Computed values

α-Al2O3 (R-3c), nitrogen–hafnium complex (N_O–Hf_Al), charge -1, spin 1/2, about C1 symmetry, nucleus: O with 3 Al at 1.81 to 1.94 Å and 1 Hf at 2.07 Å, 2.07 Å from the atom with the most spin by hybrid DFT (HSE06) -> isotropic hyperfine interaction with the oxygen-17 nucleus 2.63 MHz, ¹⁷O dipolar hyperfine coupling T (A∥ = a_iso + 2T) -6.89 MHz, nuclear quadrupole coupling constant of ¹⁷O 2.13 MHz, η_Q 0.52, spin density integrated over the atom's Voronoi cell 0.077 electrons, p-orbital spin population in the atom's PAW sphere 0.016 electrons
monoclinic HfO2, scandium–niobium complex (Sc_Hf–Nb_Hf), charge +1, spin 1/2, about C1 symmetry, nucleus: O with 2 Hf at 2.15 to 2.23 Å and 1 Sc at 2.19 Å, with the most spin by hybrid DFT (HSE06) -> isotropic hyperfine interaction with the oxygen-17 nucleus -44.7 MHz, ¹⁷O dipolar hyperfine coupling T (A∥ = a_iso + 2T) -121 MHz, nuclear quadrupole coupling constant of ¹⁷O -14.3 MHz, η_Q 0.10, spin density integrated over the atom's Voronoi cell 0.817 electrons, PAW-sphere s spin population of the atom 0.012 electrons